First-principles data

## [Sb(C2H4NO2)2(OH)(H2O)] (solvent: water), pentagonal pyramidal, singlet, ligand bound by 2 amine N and 2 carboxyl O; ligand, in any protonation state: glycinate
B3LYP-D4/C-PCM with 12 explicit outer waters results
d_av(Sb–N_amine): 2.360 Å
mean Sb–O_carboxyl distance: 2.425 Å
d_avg(Sb–OH): 2.015 Å
mean Sb–O(aqua) distance: 2.725 Å
number of solute–outer water hydrogen bonds with the solute as donor: 5
number of hydrogen bonds accepted from outer-sphere water molecules: 6